Computed values

With rev-vdW-DF2, we obtain for GaSCl (Amm2, No. 38) (+1.5% biaxial strain in the (001) plane, other dimensions held) a direction-averaged hole mass mh (harmonic mean) of 1.754 m_e, a strain energy of 1.909 meV per atom and a mean in-plane stress (negative in compression) of 1.024 GPa.

Calculations on C4H9NO4Se (Pc) with r2SCAN+D3(BJ)-ATM yield a direction-averaged hole mass mh (harmonic mean) of 2.310 m_e.

Calculations on C₄H₄N₂O₃ (P1̄, No. 2) (at 3 GPa) with rVV10 (remark: doubtful) yield a direction-averaged hole mass mh (harmonic mean) of 2.779 m_e.

Calculations on Ga₂BeTe₄ (I4̄, No. 82) (-1% biaxial strain in the (001) plane) with DFT (LDA) yield a direction-averaged hole mass mh (harmonic mean) of 0.223 m_e.

With rVV10, we obtain for C₂₀H₁₀Br₈O₄ (P1̄, No. 2) a direction-averaged hole mass mh (harmonic mean) of 2.124 m_e, a Hill shear modulus of 5.93 GPa, an E_VRH of 15.60 GPa and a VRH Poisson's ratio of 0.315.

With DFT-r2SCAN, we obtain for ordered FeI₂.₅Br₀.₅ (Cm, No. 8) (remark: doubtful) a direction-averaged hole mass mh (harmonic mean) of 0.620 m_e.

With DFT (LDA), we obtain for C₂H₄P₄ (Cc, No. 9) (at 3 GPa) a direction-averaged hole mass mh (harmonic mean) of 1.197 m_e.

With DFT-r2SCAN, we obtain for ordered ZnS₀.₅Se₀.₅ (R3m, No. 160) (at 1.5 GPa) a direction-averaged hole mass mh (harmonic mean) of 0.335 m_e.

Calculations on wurtzite cadmium sulphide (-1% biaxial strain in the (10-10) plane) with rSCAN yield a direction-averaged hole mass mh (harmonic mean) of 0.400 m_e. In experiments on unstrained CdS (P63mc), the hole mass is 0.8 m_e (density-of-states).

Calculations on AgCNSe (Pnnm, No. 58) (+2.4% biaxial strain in the (010) plane, other dimensions held) with DFT-r2SCAN yield a direction-averaged hole mass mh (harmonic mean) of 0.690 m_e, a strain energy of 1.570 meV per atom and a mean in-plane stress (negative in compression) of 0.762 GPa.

Calculations on PdY₄O₇ (C2/m, No. 12) with DFT-PBEsol (remark: doubtful) yield a direction-averaged hole mass mh (harmonic mean) of 1.424 m_e.

Calculations on Nb₂FeS₆ (Cm, No. 8) (-1.6% uniaxial strain along [010]) with r2SCAN+D3(BJ) (remark: doubtful: two programs disagree under rVV10) yield a direction-averaged hole mass mh (harmonic mean) of 3.363 m_e.